{"compound": "Al₂Zn₂La", "space_group": "I4/mmm", "system": "wavelength: 633, thickness: 10", "method": "PBEsol", "minimum plasma energy over polarizations [eV]": 3.56, "reflectivity R(λ = 633 nm) [%]": 59, "LSPR quality factor −ε′/ε″ (λ = 633 nm)": 0.00, "lightness L*": 82, "CIELAB red–green component": 0.00, "b* component in CIE L*a*b* color space": -1}
{"compound": "BiCuBaAs", "space_group": "I4/mmm", "system": "wavelength: 555, thickness: 10", "method": "r2SCAN", "minimum plasma energy over polarizations [eV]": 0.77, "intermediate-to-maximum principal plasma frequency ratio": 1, "transparency bandwidth above the lowest plasmon energy [eV]": 0.00, "reflectivity R(λ = 555 nm) [%]": 36, "LSPR quality factor −ε′/ε″ (λ = 555 nm)": 0.00, "lightness L*": 67}
{"compound": "klockmannite copper(II) selenide", "space_group": "P6₃/mmc", "method": "r2SCAN+rVV10", "minimum plasma energy over polarizations [eV]": 1.50, "solar absorptivity of a planar surface [%]": 59, "LSPR quality factor −ε′/ε″ (λ = 633 nm)": 0.00, "reflectivity R(λ = 633 nm) [%]": 27}
{"compound": "Lu2Cd3Sn3", "space_group": "Fmmm", "system": "wavelength: 633, thickness: 10", "method": "r2SCAN", "minimum plasma energy over polarizations [eV]": 5.43, "intermediate-to-maximum principal plasma frequency ratio": 0.99, "reflectivity R(λ = 633 nm) [%]": 70, "LSPR quality factor −ε′/ε″ (λ = 633 nm)": 0.65, "lightness L*": 86, "CIELAB red–green component": 0.00}
{"compound": "IrRhLu₂", "space_group": "Fm3̄m", "system": "wavelength: 633, thickness: 10", "method": "r2SCAN", "minimum plasma energy over polarizations [eV]": 4.17, "reflectivity R(λ = 633 nm) [%]": 68, "LSPR quality factor −ε′/ε″ (λ = 633 nm)": 0.97, "lightness L*": 81, "CIELAB red–green component": -2, "b* component in CIE L*a*b* color space": 34}
{"compound": "NbSnS₂", "space_group": "P6̄m2", "method": "r2SCAN", "minimum plasma energy over polarizations [eV]": 2.18, "solar absorptivity of a planar surface [%]": 50, "LSPR quality factor −ε′/ε″ (λ = 633 nm)": 0.00, "reflectivity R(λ = 633 nm) [%]": 44}
{"compound": "Sr₃Ag₂O₄Cl₂", "space_group": "I4/mmm", "method": "r2SCAN", "minimum plasma energy over polarizations [eV]": 0.05, "solar absorptivity of a planar surface [%]": 67, "LSPR quality factor −ε′/ε″ (λ = 633 nm)": 0.00, "reflectivity R(λ = 633 nm) [%]": 10, "visible light transmittance of a film 10 nm thick [%]": 89}
{"compound": "GaSr₂SiC₆", "space_group": "P6̄m2", "system": "wavelength: 800, thickness: 10", "method": "PBEsol", "minimum plasma energy over polarizations [eV]": 1.93, "reflectivity R(λ = 800 nm) [%]": 55, "LSPR quality factor −ε′/ε″ (λ = 800 nm)": 0.62, "lightness L*": 67, "CIELAB red–green component": -3, "b* component in CIE L*a*b* color space": -4}
{"compound": "Pt₄Ba₂Sb₂S", "space_group": "P3̄m1", "system": "wavelength: 633, thickness: 10", "method": "PBEsol", "minimum plasma energy over polarizations [eV]": 0.31, "intermediate-to-maximum principal plasma frequency ratio": 1, "reflectivity R(λ = 633 nm) [%]": 47, "LSPR quality factor −ε′/ε″ (λ = 633 nm)": 0.03, "lightness L*": 70, "CIELAB red–green component": 2}
{"compound": "Bi₂BaLi₂", "space_group": "I4/mmm", "system": "wavelength: 633, thickness: 10", "method": "PBE", "minimum plasma energy over polarizations [eV]": 1.33, "transparency bandwidth above the lowest plasmon energy [eV]": 0.00, "reflectivity R(λ = 633 nm) [%]": 24, "LSPR quality factor −ε′/ε″ (λ = 633 nm)": 0.00, "lightness L*": 65, "CIELAB red–green component": -6}
{"compound": "Zn₂AuLi", "space_group": "Fm3̄m", "system": "wavelength: 633, thickness: 10", "method": "r2SCAN", "minimum plasma energy over polarizations [eV]": 8.63, "energy of the lowest plasmon mode [eV]": 8.46, "transparency bandwidth above the lowest plasmon energy [eV]": 0.00, "reflectivity R(λ = 633 nm) [%]": 83, "LSPR quality factor −ε′/ε″ (λ = 633 nm)": 2.42, "lightness L*": 87}
{"compound": "Zn₃F₇", "space_group": "I4̄m2", "method": "r2SCAN+rVV10", "minimum plasma energy over polarizations [eV]": 0.36}
{"compound": "Cu₂LiSi₂", "space_group": "I4/mmm", "system": "wavelength: 800, thickness: 10", "method": "PBEsol", "minimum plasma energy over polarizations [eV]": 5.79, "intermediate-to-maximum principal plasma frequency ratio": 1, "reflectivity R(λ = 800 nm) [%]": 72, "LSPR quality factor −ε′/ε″ (λ = 800 nm)": 0.99, "lightness L*": 80, "CIELAB red–green component": 4}
{"compound": "OsO2", "space_group": "P42/mnm", "method": "r2SCAN", "minimum plasma energy over polarizations [eV]": 3.20, "solar absorptivity of a planar surface [%]": 39, "visible light transmittance of a film 200 nm thick [%]": 0.0}
{"compound": "Cu₃S₂", "space_group": "P4̄2₁m", "system": "wavelength: 633, thickness: 200", "method": "r2SCAN", "minimum plasma energy over polarizations [eV]": 1.89, "intermediate-to-maximum principal plasma frequency ratio": 0.97, "reflectivity R(λ = 633 nm) [%]": 16, "LSPR quality factor −ε′/ε″ (λ = 633 nm)": 0.00, "lightness L*": 47, "CIELAB red–green component": 4}
{"compound": "Cu₂CaSrO₄", "space_group": "P4/mmm", "method": "r2SCAN", "minimum plasma energy over polarizations [eV]": 0.43, "solar absorptivity of a planar surface [%]": 55, "LSPR quality factor −ε′/ε″ (λ = 633 nm)": 0.00, "reflectivity R(λ = 633 nm) [%]": 36, "reflectance difference between polarizations at 633 nm [points]": 33}
{"compound": "MgCuAl2", "space_group": "Cmcm", "system": "wavelength: 532, thickness: 10", "method": "PBEsol", "minimum plasma energy over polarizations [eV]": 5.50, "reflectivity R(λ = 532 nm) [%]": 72, "LSPR quality factor −ε′/ε″ (λ = 532 nm)": 0.49, "lightness L*": 87, "CIELAB red–green component": 0.00, "b* component in CIE L*a*b* color space": -6}
{"compound": "Mg₃ThC", "space_group": "Cmcm", "system": "wavelength: 532, thickness: 10", "method": "PBEsol", "minimum plasma energy over polarizations [eV]": 2.95, "intermediate-to-maximum principal plasma frequency ratio": 0.96, "reflectivity R(λ = 532 nm) [%]": 68, "LSPR quality factor −ε′/ε″ (λ = 532 nm)": 0.90, "lightness L*": 86, "CIELAB red–green component": -1}
{"compound": "LiIr2Zn2", "space_group": "R-3m", "system": "wavelength: 517, thickness: 10", "method": "r2SCAN+rVV10", "minimum plasma energy over polarizations [eV]": 2.52, "intermediate-to-maximum principal plasma frequency ratio": 1, "reflectivity R(λ = 517 nm) [%]": 63, "LSPR quality factor −ε′/ε″ (λ = 517 nm)": 0.01, "lightness L*": 81, "CIELAB red–green component": -5}
{"compound": "Y₄SrSe₅", "space_group": "R3̄m", "method": "r2SCAN+rVV10", "minimum plasma energy over polarizations [eV]": 2.40, "solar absorptivity of a planar surface [%]": 37, "LSPR quality factor −ε′/ε″ (λ = 633 nm)": 2.08, "reflectivity R(λ = 633 nm) [%]": 70, "visible light transmittance of a film 200 nm thick [%]": 1, "reflectance difference between polarizations at 633 nm [points]": 2}
{"compound": "Ga₃Ca", "space_group": "Pm3̄m", "system": "wavelength: 633, thickness: 10", "method": "PBEsol", "minimum plasma energy over polarizations [eV]": 7.49, "reflectivity R(λ = 633 nm) [%]": 83, "LSPR quality factor −ε′/ε″ (λ = 633 nm)": 1.55, "lightness L*": 93, "CIELAB red–green component": 0.00, "b* component in CIE L*a*b* color space": 1}
{"compound": "Mo₃Ca₂N₇", "space_group": "P4̄2₁m", "system": "wavelength: 555, thickness: 200", "method": "r2SCAN", "minimum plasma energy over polarizations [eV]": 0.16, "intermediate-to-maximum principal plasma frequency ratio": 1, "reflectivity R(λ = 555 nm) [%]": 24, "LSPR quality factor −ε′/ε″ (λ = 555 nm)": 0.00, "lightness L*": 57, "CIELAB red–green component": 1}
{"compound": "Hg₃K₂Rb", "space_group": "Cmcm", "method": "r2SCAN+rVV10", "minimum plasma energy over polarizations [eV]": 2.50, "solar absorptivity of a planar surface [%]": 43, "LSPR quality factor −ε′/ε″ (λ = 633 nm)": 1.28, "reflectivity R(λ = 633 nm) [%]": 68}
{"compound": "Ni₂BaP₂", "space_group": "I4/mmm", "system": "wavelength: 633, thickness: 10", "method": "PBEsol", "minimum plasma energy over polarizations [eV]": 3.79, "intermediate-to-maximum principal plasma frequency ratio": 1, "reflectivity R(λ = 633 nm) [%]": 37, "LSPR quality factor −ε′/ε″ (λ = 633 nm)": 0.00, "lightness L*": 64, "CIELAB red–green component": 1}